Simulation summary

With r2SCAN, we obtain for a neutral missing gold atom (next to 2 Au and 6 Sn) in Au2InSn3 [P-6m2] (36-atom cell, from the pure elements) a ΔE_f of 0.49 eV.
With PBEsol+D3, we obtain for Sn substituting for As (6-fold site) in Sr2CdAs2 [Cmc21] (1 in 12) (remark: doubtful: the moment doesn't fit the electron count, so bands are partly filled on this k-mesh) a total spin moment m_s of the cell of 0.667 Bohr magnetons and a largest on-site spin moment of 0.304 Bohr magnetons.
With HSE06, we obtain for antimony-site indium (4-fold site) in LaCuPdSb2 [Cmme] (1 in 12) an energy of substitution of 0.07 eV.
Calculations on a neutral missing copper atom in AgCu6 [R-3] (28-atom cell) with HSE06 yield a density of states within about 0.4 eV of the Fermi energy of 0.238 states/eV per atom.
Calculations on Hf3Zr3FeSe2 [P31m] with AM05 yield a density of states within about 0.4 eV of the Fermi energy of 0.726 states/eV per atom.
With PBEsol, we obtain for a neutral Pd vacancy (site 1 of 5) in CrPd14Te [P4/mmm] (32-atom cell) a density of states within about 0.4 eV of the Fermi energy of 1.230 states/eV per atom, a spin polarisation of the electronic states near the Fermi level of 17.24 % and a largest on-site spin moment of 2.951 Bohr magnetons.
With r2SCAN, we obtain for LiCd2GaSe2S2 [Fmm2] an effective mass of electrons of 0.20 mₑ.
With TM, we obtain for Y2Lu2S3O4 [Amm2] (remark: doubtful: it includes the strain energy of another functional's geometry) a formation energy referenced to the Amm2 phases of Y4S3O4 and Lu4S3O4 of -3.183 meV/atom.